Calculated properties

We ran r2SCAN on the (110) LaS surface (Pm-3m) and found that its E_surf is 0.84 J m⁻².

We ran r2SCAN+rVV10 on the (112) RhFeYSi2 surface (I-4m2) (without spin polarization) and found that its vacuum work function is 4.47 eV.